Computed values

amorphous SiO2, one N2 molecule, at one cell's bottleneck, in a ring of 7 Si and 7 O atoms, centred 2.23 Å from the nearest atom of the undisturbed glass, closest contact N to O 2.54 Å by r²SCAN+rVV10 (remark: a learned potential made the glass) => distance covered in the barrier-crossing hop 4.7 angstrom, max net atomic shift over the hop (glass atoms only) 0.1 angstrom, ΔE‡ for that one hop from the shallower to the deeper site (coarser settings) 0.66 eV, single-hop migration barrier from the deeper site (coarser settings) 1.00 eV
amorphous SiCN:H dielectric whose H atomic fraction is 39% (represented by Si₃₆N₂₂C₂₈H₅₄), one He atom, at the bottleneck of one simulation cell, in a ring of 12 Si, 5 C and 7 N atoms, centered 1.76 Å from the nearest atom of the unperturbed glass, shortest contact He–H 1.93 Å by r²SCAN+rVV10 (remark: the glass is a bond-switching model) => distance covered in the barrier-crossing hop 7.0 angstrom, max net atomic shift over the hop (glass atoms only) 0.1 angstrom, ΔE‡ for that one hop from the shallower to the deeper site (coarser settings) 0.43 eV, single-hop migration barrier from the deeper site (coarser settings) 0.46 eV
glassy phosphosilicate network of composition Si₃₂P₄O₇₄ with 0.125 P atoms per Si, one triplet O2 molecule, passing through a ring of 9 Si, 1 P and 10 O at one cell's bottleneck, centered 2.18 Å from the nearest atom of the glass before gas insertion, closest approach O to O 2.55 Å by r²SCAN+rVV10 (remark: the glass is a bond-switching model; the search can miss sites where the gas takes an electron or reacts) => distance covered in the barrier-crossing hop 5.9 angstrom, max net atomic shift over the hop (glass atoms only) 0.1 angstrom, ΔE‡ for that one hop from the shallower to the deeper site (coarser settings) 0.62 eV, single-hop migration barrier from the deeper site (coarser settings) 0.82 eV
amorphous SiBCN (hydrogen content 8 at.%, cell composition Si₂₈B₂₄N₅₄C₈H₁₀), one NH3 molecule, at the bottleneck of one simulation cell, in a ring of 3 Si, 4 B, 1 C and 6 N atoms, centered 1.67 Å from the nearest atom of the unperturbed glass, shortest contact H–N 1.84 Å by r²SCAN+rVV10 (remark: the glass is a bond-switching model; for the intact gas, which may also react with the glass; a lower path may be missing) => distance covered in the barrier-crossing hop 4.5 angstrom, max net atomic shift over the hop (glass atoms only) 0.8 angstrom, ΔE‡ for that one hop from the shallower to the deeper site (coarser settings) 1.80 eV, single-hop migration barrier from the deeper site (coarser settings) 2.17 eV
amorphous HfSiO₄ network, one triplet O2 molecule, passing through a ring of 3 Hf, 4 Si and 7 O at one cell's bottleneck, centered 1.56 Å from the nearest atom of the glass before gas insertion, closest approach O to O 2.44 Å by r²SCAN+rVV10 (remark: a learned potential made the glass; the search can miss sites where the gas takes an electron or reacts) => distance covered in the barrier-crossing hop 4.5 angstrom, max net atomic shift over the hop (glass atoms only) 0.4 angstrom, ΔE‡ for that one hop from the shallower to the deeper site (coarser settings) 1.02 eV, single-hop migration barrier from the deeper site (coarser settings) 1.54 eV
OSG (SiCOH) with two methyl groups per three Si atoms (modeled as Si₂₇C₁₈O₄₅H₅₄), one CH4 molecule, at the migration bottleneck of one glass model, centred 1.77 Å from the nearest atom before gas insertion, tightest contact 2.15 Å from guest H to host H by r²SCAN+rVV10 (remark: the glass is a bond-switching model; the gas only turns or shifts at the saddle; one of the path's saddles is unconfirmed, so the barrier may be too low; a lower path may be missing; the top is approximate, as no saddle converged) => distance covered in the barrier-crossing hop 0.1 angstrom, max net atomic shift over the hop (glass atoms only) 0.3 angstrom, ΔE‡ for that one hop from the shallower to the deeper site (coarser settings) 0.38 eV, single-hop migration barrier from the deeper site (coarser settings) 0.38 eV
amorphous GeS₂ network, one He atom, diffusion bottleneck in a single cell, its center 2.49 Å from the closest atom of the guest-free glass, closest contact d(He–S) = 2.69 Å by r²SCAN+rVV10 (remark: a learned potential made the glass) => distance covered in the barrier-crossing hop 4.2 angstrom, max net atomic shift over the hop (glass atoms only) 0.3 angstrom, ΔE‡ for that one hop from the shallower to the deeper site (coarser settings) 0.09 eV, single-hop migration barrier from the deeper site (coarser settings) 0.24 eV
BPSG oxide with atomic ratios B/Si = 3/14 and P/Si = 2/14 (simulation cell Si₂₈B₆P₄O₇₅), one Ar atom, at the bottleneck of one simulation cell, in a ring of 7 Si, 1 B, 3 P and 11 O atoms, centered 2.36 Å from the nearest atom of the unperturbed glass, shortest contact Ar–O 2.69 Å by r²SCAN+rVV10 (remark: the glass is a bond-switching model) => distance covered in the barrier-crossing hop 4.0 angstrom, max net atomic shift over the hop (glass atoms only) 0.6 angstrom, ΔE‡ for that one hop from the shallower to the deeper site (coarser settings) 0.44 eV, single-hop migration barrier from the deeper site (coarser settings) 0.79 eV